DFT results

Within r²SCAN+rVV10, monolayer Ga2Se3 in the α-In2Se3 structure (at -1% biaxial strain, in a form that is polar, but stacked as AbBaC, on the polar form's lattice) (remark: not checked against measurements) is found to have a ΔE relative to the polar phase of 10.36 meV per 5-atom cell.

monolayer In2S3 in the α-In2Se3 structure (at +1% biaxial strain, in a form with sixfold metals and the middle anion moved towards a lower metal, on the polar form's lattice) was studied in r2SCAN (remark: not checked against measurements), where its ΔE relative to the polar phase equals 45.59 meV per 5-atom cell.

Within LDA, a monolayer of In2Se3 based on the α-In2Se3 structure (at -2% biaxial strain, in a form with sixfold metals and the middle anion moved towards a lower metal, on the polar form's lattice) (remark: not checked against measurements) is found to have a ΔE relative to the polar phase of -69.30 meV per 5-atom cell.

monolayer Ga2S3 in the α-In2Se3 structure (in a form that is polar, but stacked as AbBaC, on the polar form's lattice) was studied in r2SCAN (remark: not checked against measurements), where its ΔE relative to the polar phase equals 5.07 meV per 5-atom cell.